Computed values

Crystal & Symmetry & Functional & Result \\
\hline
(001)-oriented Sn$_4$Pb$_5$Te$_{10}$ surface & P4/m, #83 & r²SCAN & surface energy 0.17 J/m2 \\
BiAc$_2$Br$_2$ & R-3m, #166 & vdW-DF3-opt2 & volume 37.9 Å³/atom \\
TaSc$_3$N$_4$ & Pm-3m, #221 & r²SCAN & volume 11.0 Å³/atom \\
LaAcAl4 & P6/mmm & r²SCAN & net magnetic moment 0.00 μB/atom \\
SiO2: α-quartz with 1 N, 2 Na and 2 H added, and 1 O removed, in charge state +1, structure 1f75c6 & - & PBEsol & energy from the start -2.54 eV \\
ZnMg$_3$Ca$_2$N$_4$ & P-3m1, #164 & the study of doping limits (r²SCAN, against HSE06's band edges) & p-type doping limit above the valence-band top 0.25 eV; n-type doping limit below the conduction-band bottom 0.58 eV \\
thallium oxalate (Tl$_2$C$_2$O$_4$) & P2$_1$/c, #14 & r²SCAN+rVV10 & formation energy -1.15 eV/atom \\
Ce4H(NH2)3N4 & Cm & r²SCAN+rVV10 & theoretical band gap 1.53 eV \\